DFT results

| Formula | Case | Method | Remark | Quadrupole coupling C_Q of ⁶⁷Zn [MHz] | Field-gradient asymmetry η |
|---|---|---|---|---|---|
| a-In–Ga–Zn–O with cation ratio In:Ga:Zn = 1:2:1 | Zn atom (bonded to 5 O; to 4 O without the defect; 3.60 Å from the defect) at interstitial H (charge -1; as a hydroxyl; nearest metals Ga at 2.5 Å, Ga at 2.5 Å, Ga at 2.8 Å, In at 2.8 Å and In at 3.0 Å) | r2SCAN | such values missed their lab check; a learned potential made the glass; it may ionize in a larger cell; metals trap two of the electrons, and in HSE06 such forms are almost never as stable as charge +1; includes a lasting rearrangement of the glass | 18.9 | 0.85 |